First-principles data

Q: What does r2SCAN give for tetragonal ScPt6Cu [#123]?
A: The elastic constant (C11) is 309 GPa, the elastic constant (C12) is 189 GPa, the elastic constant (C13) is 188 GPa, the elastic constant (C33) is 315 GPa, the elastic constant (C44) is 108 GPa and the elastic constant (C66) is 105 GPa.

Q: What does r2SCAN+rVV10 give for Ba3CaPt2 [C2/m]?
A: The elastic constant (C46) is 3.1 GPa.

Task: estimate the r2SCAN+U result for tetragonal MnO2 [#87].
Answer: elastic constant (C16) -17.7 GPa

Task: estimate the r2SCAN+rVV10 result for trigonal ZnS2O6F2 [#147].
Answer: elastic constant (C15) -0.7 GPa

Task: estimate the r2SCAN result for Ge2TaNbS4 [P-6m2].
Answer: elastic constant (C11) 164 GPa, elastic constant (C12) 48.7 GPa, elastic constant (C13) 19.1 GPa, elastic constant (C33) 192 GPa and elastic constant (C44) 17.6 GPa

Q: What does r2SCAN+rVV10 give for monoclinic SiBr3 [#12]?
A: The elastic constant (C46) is -0.1 GPa.

Q: What does r2SCAN give for monoclinic RbLuP2O7 [#14]?
A: The elastic constant (C46) is -1.6 GPa.

Q: What does r2SCAN give for orthorhombic Si [#17]?
A: The elastic constant (C11) is 158 GPa, the elastic constant (C12) is 56.9 GPa, the elastic constant (C13) is 57.9 GPa, the elastic constant (C22) is 166 GPa, the elastic constant (C23) is 54.4 GPa and the elastic constant (C33) is 148 GPa.